DFT results

[rev-vdW-DF2] α-cristobalite SiO2(101) with 4.9 single silanols per nm², band of the Si-O stretch of OH bonded to Hf and Si (one mode per cell) at the reacting site before the step O-HfCl3* + H2O → O-HfCl2(OH)* + HCl (earlier: HfCl4 binds at O-H and loses Cl as HCl), 1.6 nm² cell (remark: not checked against measurements; less sure, as it couples to atoms that were held): infrared intensity (per cell, field normal to the surface) = 33 km/mol
[rev-vdW-DF2] β-Si3N4(0001) with surface densities of 6.0 nm⁻² for NH2 and 6.0 nm⁻² for NH, band of the antisymmetric Si-N stretch of NH2 bonded to two Si (mixed with the bend of NH bonded to two Si; 2 modes per cell) at the reacting site after the step N-MoF5* + N2H4 → N-MoF4(NHNH2)* + HF (earlier: MoF6 binds at N-H and loses F as HF; one surface proton had also moved), cell covering 1.5 square nanometres (remark: not checked against measurements; the product may have lower forms; less sure, as it couples to atoms that were held): infrared intensity (per cell, field normal to the surface) = 4.6 km/mol
[r2SCAN+rVV10] Si(001)-(2×1):H surface, band of the Sn-H stretch of SnH bonded to three Si (one mode per cell) at the reacting site before the step H* + H* → H2(g) (at neighbouring atoms of two dimers in one row (Si-H and Sn-H)), cell covering 2.4 square nanometres (remark: not checked against measurements): infrared intensity (per cell, field normal to the surface) = 45 km/mol
[r2SCAN+rVV10] amorphous InGaZnO4 with 6.9 OH per nm², band of the O-H stretch of OH bonded to Ga and In (one mode per cell) at the reacting site after the step O-SiH2(NEt2)* + H2O → O-SiH2(OH)* + HNEt2 (earlier: SiH2(NEt2)2 binds at O-H and loses NEt2 as HNEt2), 1.2 nm² cell (remark: not checked against measurements; one small patch, and a learned potential made the glass; the product may have lower forms): infrared intensity (per cell, field normal to the surface) = 30 km/mol